Simulation summary

a-In–Ga–Zn–O with cation ratio In:Ga:Zn = 3:1:1, O atom (bonded to 2 In and 1 Zn; 2.88 Å from the defect) at interstitial H (charge -1; as H on metal; nearest metals Zn at 1.6 Å, In at 1.9 Å, In at 2.3 Å, Zn at 3.0 Å and Zn at 3.5 Å) by HSE06 on r²SCAN geometries (remark: such values missed their lab check; a learned potential made the glass; usually not the lowest form at this charge) => quadrupole coupling C_Q of ¹⁷O 4.52 MHz
a-In–Ga–Zn–O with cation ratio In:Ga:Zn = 2:3:1, O atom (bonded to 2 In and 1 Ga; 2.93 Å from the defect) at an O vacancy (charge +2; the missing O was bonded to 1 In and 2 Ga; nearest metals Ga at 1.9 Å, Ga at 2.3 Å, In at 2.5 Å, In at 3.0 Å and Ga at 3.2 Å) by HSE06 on r²SCAN geometries (remark: such values missed their lab check; a learned potential made the glass) => quadrupole coupling C_Q of ¹⁷O 6.33 MHz
amorphous phase of InGaZnO4 (3 K/ps quench), O atom (bonded to 1 In, 1 Ga and 2 Zn; 3.83 Å from the defect) at interstitial H (charge -1; as a hydroxyl; nearest metals Ga at 2.4 Å, Ga at 2.4 Å, Zn at 2.6 Å, Ga at 3.2 Å and Ga at 3.3 Å) by r²SCAN (remark: such values missed their lab check; a learned potential made the glass; it may ionize in a larger cell; metals trap two of the electrons, and in HSE06 such forms are almost never as stable as charge +1; the sign means little, as η is near 1) => quadrupole coupling C_Q of ¹⁷O -1.50 MHz, field-gradient asymmetry η 0.96
a-In-Ga-O (cation ratio In:Ga = 3:1), O atom (bonded to 4 In; 3.57 Å from the defect) at interstitial H (charge -1; as H on metal; nearest metals In at 1.8 Å, Ga at 2.1 Å, In at 2.7 Å, In at 2.9 Å and In at 3.3 Å) by r²SCAN (remark: such values missed their lab check; a learned potential made the glass; usually not the lowest form at this charge; the sign means little, as η is near 1) => quadrupole coupling C_Q of ¹⁷O 2.43 MHz, field-gradient asymmetry η 0.92
a-In–Ga–Zn–O with cation ratio In:Ga:Zn = 3:2:1, O atom (of a hydroxyl; neighbours Zn at 2.03 Å (which has 3 O), In at 2.23 Å (6 O); H at 0.985 Å; 0.98 Å from the defect) at interstitial H (charge +1; as a hydroxyl; nearest metals Zn at 2.4 Å, In at 2.6 Å, Zn at 2.8 Å, Ga at 3.2 Å and Ga at 3.4 Å) by r²SCAN (remark: such values missed their lab check; a learned potential made the glass; the sign means little, as η is near 1) => quadrupole coupling C_Q of ¹⁷O 5.24 MHz, field-gradient asymmetry η 0.80
a-In-Zn-O (cation ratio In:Zn = 1:3), O atom (bonded to 3 In and 1 Zn at 1.88 to 2.36 Å), defect-free, melt-quenched sample 6 by r²SCAN with semicore states (remark: such values missed their lab check; a learned potential made the glass) => quadrupole coupling C_Q of ¹⁷O 3.01 MHz
amorphous Ga-Zn oxide (Ga:Zn = 5:1), O atom (bonded to 2 Ga and 1 Zn; 3.57 Å from the defect) at an O vacancy (charge +2; the missing O was bonded to 3 Ga; nearest metals Ga at 2.2 Å, Ga at 2.5 Å, Ga at 2.6 Å, Ga at 3.1 Å and Zn at 3.1 Å) by r²SCAN (remark: such values missed their lab check; a learned potential made the glass) => quadrupole coupling C_Q of ¹⁷O 4.97 MHz, field-gradient asymmetry η 0.60
amorphous In-Ga-Zn oxide (In:Ga:Zn = 1:3:6), O atom (bonded to 2 Ga and 1 Zn; 2.57 Å from the defect) at interstitial H (charge -1; as a hydroxyl; nearest metals Zn at 2.4 Å, In at 2.6 Å, Ga at 2.6 Å, Ga at 2.6 Å and Zn at 2.7 Å) by LAK on r²SCAN geometries (remark: such values missed their lab check; a learned potential made the glass; metals trap two of the electrons, and in HSE06 such forms are almost never as stable as charge +1) => quadrupole coupling C_Q of ¹⁷O 4.75 MHz
a-Ga-Zn-O (cation ratio Ga:Zn = 2:1), O atom (bonded to 3 Ga; 2.64 Å from the defect) at an O vacancy (charge +2; the missing O was bonded to 2 Ga and 1 Zn; nearest metals Zn at 1.9 Å, Ga at 2.5 Å, Ga at 2.8 Å, Ga at 2.8 Å and Ga at 3.2 Å) by HSE06 on r²SCAN geometries (remark: such values missed their lab check; a learned potential made the glass) => quadrupole coupling C_Q of ¹⁷O 6.86 MHz
a-In–Ga–Zn–O with cation ratio In:Ga:Zn = 1:4:1, O atom (bonded to 2 Ga and 1 Zn; 2.76 Å from the defect) at interstitial H (charge -1; as a hydroxyl; nearest metals Ga at 2.5 Å, Zn at 2.5 Å, Ga at 2.5 Å, Ga at 2.5 Å and Ga at 2.7 Å) by HSE06 on r²SCAN geometries (remark: such values missed their lab check; a learned potential made the glass; metals trap two of the electrons, and in HSE06 such forms are almost never as stable as charge +1; includes a lasting rearrangement of the glass) => quadrupole coupling C_Q of ¹⁷O 4.87 MHz
a-In–Ga–Zn–O with cation ratio In:Ga:Zn = 1:3:2, O atom (bonded to 2 Ga and 1 Zn; 3.35 Å from the defect) at an O vacancy (charge 0; the missing O was bonded to 2 In and 1 Ga; nearest metals In at 1.3 Å, In at 1.8 Å, Ga at 2.9 Å, Zn at 3.3 Å and Zn at 3.5 Å) by HSE06 on r²SCAN geometries (remark: such values missed their lab check; a learned potential made the glass) => quadrupole coupling C_Q of ¹⁷O 5.22 MHz
a-In-Zn-O (cation ratio In:Zn = 5:1), O atom (bonded to 4 In at 2.11 to 2.28 Å), defect-free, melt-quenched sample 5 by LAK on r²SCAN geometries (remark: such values missed their lab check; a learned potential made the glass) => quadrupole coupling C_Q of ¹⁷O 1.70 MHz
a-In-Ga-O (cation ratio In:Ga = 1:2), O atom (bonded to 2 In and 1 Ga; 3.37 Å from the defect) at interstitial H (charge -1; as a hydroxyl; nearest metals Ga at 2.3 Å, Ga at 2.5 Å, Ga at 2.5 Å, Ga at 2.6 Å and In at 3.0 Å) by LAK on r²SCAN geometries (remark: such values missed their lab check; a learned potential made the glass; metals trap two of the electrons, and in HSE06 such forms are almost never as stable as charge +1; includes a lasting rearrangement of the glass) => quadrupole coupling C_Q of ¹⁷O -2.13 MHz
a-In-Zn-O (cation ratio In:Zn = 1:5), O atom (bonded to 4 Zn; 2.61 Å from the defect) at an O vacancy with one H 2.6 Å away (charge +1; as H on metal; the missing O was bonded to 1 In and 3 Zn; the metals nearest to the vacant site are Zn at 2.4 Å, Zn at 2.6 Å, Zn at 2.7 Å, In at 2.9 Å and Zn at 3.1 Å) by HSE06 on r²SCAN geometries (remark: such values missed their lab check; a learned potential made the glass; includes a lasting rearrangement of the glass) => quadrupole coupling C_Q of ¹⁷O -2.60 MHz
a-In–Ga–Zn–O with cation ratio In:Ga:Zn = 2:1:3, O atom (bonded to 2 In and 1 Zn; 2.86 Å from the defect) at interstitial H (charge -1; as H on metal; nearest metals In at 1.9 Å, In at 2.0 Å, In at 3.0 Å, Zn at 3.5 Å and Zn at 3.6 Å) by LAK on r²SCAN geometries (remark: such values missed their lab check; a learned potential made the glass; usually not the lowest form at this charge; includes a lasting rearrangement of the glass) => quadrupole coupling C_Q of ¹⁷O 4.28 MHz
amorphous In-Ga oxide (In:Ga = 1:1), O atom (bonded to 1 In and 2 Ga; 3.23 Å from the defect) at interstitial H (charge -1; as H on metal; nearest metals In at 1.8 Å, In at 2.1 Å, In at 3.1 Å, Ga at 3.3 Å and Ga at 3.3 Å) by LAK on r²SCAN geometries (remark: such values missed their lab check; a learned potential made the glass; usually not the lowest form at this charge; includes a lasting rearrangement of the glass) => quadrupole coupling C_Q of ¹⁷O 4.75 MHz
a-In–Ga–Zn–O with cation ratio In:Ga:Zn = 2:1:2, O atom (bonded to 1 In, 1 Ga and 1 Zn; 2.97 Å from the defect) at an O vacancy holding one H (charge +1; as H on metal; the missing O was bonded to 1 In, 1 Ga and 1 Zn; nearest metals Ga at 1.7 Å, In at 2.3 Å, Zn at 2.4 Å, In at 3.3 Å and Zn at 3.3 Å) by HSE06 on r²SCAN geometries (remark: such values missed their lab check; a learned potential made the glass) => quadrupole coupling C_Q of ¹⁷O 4.32 MHz
amorphous In-Ga-Zn oxide (In:Ga:Zn = 10:1:1), O atom (bonded to 3 In and 1 Ga; 2.65 Å from the defect) at an O vacancy holding two H (charge +2; as one H on metal and a hydroxyl; the missing O was bonded to 3 In and 1 Ga; nearest metals Ga at 1.8 Å, In at 2.2 Å, In at 2.5 Å, In at 2.8 Å and In at 3.6 Å) by HSE06 on r²SCAN geometries (remark: such values missed their lab check; a learned potential made the glass; includes a lasting rearrangement of the glass) => quadrupole coupling C_Q of ¹⁷O -2.19 MHz
amorphous In-Ga oxide (In:Ga = 2:1), O atom (bonded to 2 In and 1 Ga at 1.90 to 2.22 Å), defect-free, quenched sample 8 by r²SCAN with semicore states (remark: such values missed their lab check; a learned potential made the glass) => quadrupole coupling C_Q of ¹⁷O 2.77 MHz
a-In-Zn-O (cation ratio In:Zn = 1:2), O atom (bonded to 2 In and 2 Zn; to 2 In and 3 Zn without the defect; 3.44 Å from the defect) at an O vacancy holding two H (charge +2; as one H on metal and a hydroxyl; the missing O was bonded to 2 In and 2 Zn; nearest metals In at 2.1 Å, Zn at 2.1 Å, Zn at 2.4 Å, In at 2.8 Å and Zn at 3.0 Å) by r²SCAN (remark: such values missed their lab check; a learned potential made the glass) => quadrupole coupling C_Q of ¹⁷O 1.47 MHz, field-gradient asymmetry η 0.25
amorphous In-Ga-Zn oxide (In:Ga:Zn = 4:1:1), O atom (bonded to 3 In at 2.06 to 2.20 Å), defect-free, quenched sample 5 by r²SCAN with semicore states (remark: such values missed their lab check; a learned potential made the glass) => quadrupole coupling C_Q of ¹⁷O 5.00 MHz
amorphous In-Zn oxide (In:Zn = 1:1), O atom (bonded to 3 In and 1 Zn; 3.64 Å from the defect) at an O vacancy with one H 2.3 Å away (charge -1; as H on metal; the missing O was bonded to 1 In and 3 Zn; the metals nearest to the vacant site are In at 1.9 Å, Zn at 2.0 Å, Zn at 2.2 Å, Zn at 2.2 Å and In at 3.0 Å) by LAK on r²SCAN geometries (remark: such values missed their lab check; a learned potential made the glass; it may ionize in a larger cell; metals trap two of the electrons, and in HSE06 such forms are almost never as stable as charge +1) => quadrupole coupling C_Q of ¹⁷O 2.24 MHz
amorphous In-Zn oxide (In:Zn = 2:1), O atom (neighbours Zn at 1.94 Å (which has 4 O), Zn at 1.98 Å (4 O), In at 2.04 Å (5 O); 3.44 Å from the defect) at interstitial H (charge -1; as H on metal; nearest metals Zn at 1.7 Å, In at 1.9 Å, Zn at 2.8 Å, Zn at 3.0 Å and Zn at 3.4 Å) by r²SCAN (remark: such values missed their lab check; a learned potential made the glass; usually not the lowest form at this charge; includes a lasting rearrangement of the glass) => quadrupole coupling C_Q of ¹⁷O 4.76 MHz, field-gradient asymmetry η 0.74
a-Ga-Zn-O (cation ratio Ga:Zn = 1:2), O atom (bonded to 1 Ga and 3 Zn; 3.98 Å from the defect) at an O vacancy holding one H (charge -1; as H on metal; the missing O was bonded to 1 Ga and 3 Zn; nearest metals Ga at 1.7 Å, Zn at 1.9 Å, Zn at 2.1 Å, Zn at 2.3 Å and Ga at 3.5 Å) by r²SCAN (remark: such values missed their lab check; a learned potential made the glass; metals trap two of the electrons, and in HSE06 such forms are almost never as stable as charge +1) => quadrupole coupling C_Q of ¹⁷O -2.71 MHz, field-gradient asymmetry η 0.25